{"formula": "4H polytype of SiC containing 10^17.58 Al dopant atoms/cm³ after 1400 °C growth in a 10^−1 bar hydrogen ambient with anion share 1 followed by annealing at 1400 °C", "xc": "HSE06 defect energies in mass action", "remark": "hydrogen from H2 or its compound with the anion, whichever gives it the lower chemical potential; an upper limit", "compensating charge density (log10 of the value in cm⁻³)": 12}
{"formula": "MgMo2B2", "sg": "P4/mbm, no. 127", "xc": "DFT-r2SCAN", "cell volume per atom [Å3/atom]": 11.3}
{"formula": "TiNiSi-type TiPtGe(100) slab", "xc": "DFT-r2SCAN", "WF [eV]": 3.65}
{"formula": "F on strained Si(111) (ε = +1%)", "xc": "DFT-HSE06", "E_vac − E_VBM [eV]": 7.02}
{"formula": "Y2RuGe", "sg": "Fm-3m, no. 225", "xc": "DFT-r2SCAN", "magnetic moment per atom [μB per atom]": 0.00}
{"formula": "HoNi2P2", "sg": "I4/mmm", "case": "(103) surface", "xc": "DFT-r2SCAN", "remark": "on (103), nearest to Ni", "energy barrier for H2 dissociation from the molecularly adsorbed state (r²SCAN) [eV]": 0.51, "r2SCAN activation energy for H2 dissociation from the gas phase [eV]": 0.32, "dissociative chemisorption energy of H2 with fragments on neighbouring sites at the r²SCAN level [eV]": 0.27, "DFT-r2SCAN transition-state energy for bond cleavage in H2 [eV]": 0.32}
{"formula": "HgSb2O6", "sg": "P-31m", "xc": "DFT-HSE06", "theoretical energy gap [eV]": 2.15}
{"formula": "ZrGaSi2", "sg": "Cmcm, no. 63", "case": "nonmagnetic calculation", "xc": "DFT-r2SCAN", "cell volume per atom [Å3/atom]": 18.1}
{"formula": "In2PSb", "xc": "golden rule with model ε(q) on k·p from HSE with spin-orbit coupling, exact exchange interpolated by composition", "log10 of the direct eeh Auger coefficient [cm⁶/s]": -26.57, "log10 of the direct Auger recombination coefficient for holes [cm⁶/s]": -26.04}
{"formula": "Si:P (10 nm, 4×10²⁰ cm⁻³) on Si:B (1×10¹⁸ cm⁻³) annealed for 0.15 s at 1250 °C with 0.4× interstitials", "xc": "VASP (LDA)", "dopant drive-in [nm]": 28.3, "R_□ [Ω/sq]": 282, "abruptness at the junction [nm/decade]": 3.26, "active doping level at the surface [10¹⁹ cm⁻³]": 18.0}
{"formula": "InAlS3", "sg": "Pnma, no. 62", "case": "species: H2O", "xc": "r2SCAN+rVV10", "energy released on H2O uptake [eV per molecule]": 1.55, "gravimetric H2O uptake in the first step [%]": 11.4}
{"formula": "CsAlH4", "sg": "I4_1/amd, no. 141", "xc": "DFT-r2SCAN", "ρ_calc [g/cm3]": 2.39, "energy above the lowest-energy combination of other phases [meV/atom]": -20, "cohesive energy (E_coh) [eV atom⁻¹]": 2.57}
{"formula": "SrCdGeS4", "sg": "I-4, no. 82", "xc": "DFT-r2SCAN", "ρ_calc [g/cm3]": 3.85, "cohesive energy (E_coh) [eV atom⁻¹]": 3.79, "experimental value": "SrCdGeS4 (orthorhombic, Ama2): density 3.908 g/cm³ (calculated from lattice parameters)"}
{"formula": "neutral VV defect in 3C-SiC strained by (+2%, +2%, −0.5%)", "xc": "Our DFT code (PBE)", "zero-phonon line energy [eV]": 1.235, "Huang-Rhys (HR) factor S": 0.837, "Stark dipole Δμ_z [D]": -3.19}
{"formula": "cubic Laves phase LaIr2(311) slab", "xc": "DFT-r2SCAN", "surface energy γ [J m-2]": 1.78}
{"formula": "Hf5Cd2Sn3B6", "sg": "P3m1", "xc": "DFT-r2SCAN", "ρ_calc [g/cm3]": 10.29, "energy above the lowest-energy combination of other phases [meV/atom]": 32, "cohesive energy (E_coh) [eV atom⁻¹]": 5.73, "density of states at the Fermi level [per eV per atom]": 0.19}
{"formula": "NaYCdF6", "sg": "Imm2, no. 44", "xc": "DFT-HSE06", "theoretical energy gap [eV]": 7.05}
{"formula": "Cu2Ga", "sg": "P-62m, no. 189", "xc": "DFT-r2SCAN", "magnetic moment per atom [μB per atom]": 0.00}
{"formula": "ordered CsI0.5Br0.5", "sg": "Pmma, no. 51", "xc": "r2SCAN+rVV10", "magnetic moment per atom [μB per atom]": 0.00}
{"formula": "rutile GeO2", "xc": "DFT-r2SCAN", "theoretical energy gap [eV]": 2.51, "experimental value": "optical gap 5.35 eV (rutile, direct-allowed transition)"}
{"formula": "Li2MgPb", "sg": "Fm-3m, no. 225", "xc": "DFT-r2SCAN", "E_form [eV atom⁻¹]": -0.31}
{"formula": "MnP-type MoAs", "sg": "Pnma", "xc": "DFT-r2SCAN", "theoretical energy gap [eV]": 0.00}
{"formula": "LuBi2O4Cl", "sg": "P4/mmm, no. 123", "xc": "DFT-r2SCAN", "ρ_calc [g/cm3]": 8.72, "energy above the lowest-energy combination of other phases [meV/atom]": -60, "cohesive energy (E_coh) [eV atom⁻¹]": 4.87}
{"formula": "SrCaPt(110) slab", "sg": "F-43m, no. 216", "xc": "DFT-PBE", "surface energy γ [J m-2]": 0.58}